First-principles data

Ge junction formed by driving in P from a 30 nm, 1×10²⁰ cm⁻³ doped layer into a background of 1×10¹⁶ cm⁻³ Ga at 780 °C for 0.1 s
functional: VASP (LDA)
active dopant concentration at zero depth: 6.41 10¹⁹ cm⁻³